Simulation summary

We ran GFN1-xTB (tight binding) on Mo1 Se7 Te1 W3 [Cm] (remark: without LO-TO splitting) and found that its top zone-centre optical mode is 307 cm⁻¹.
We ran HSE06@PBE on rh-indium sesquioxide (+1% isotropic strain within the (0001) plane) and found that its computed band gap Eg is 2.59 eV. In experiments on unstrained In2O3 (corundum type, R-3c), the band gap is 3.0 eV (approximate).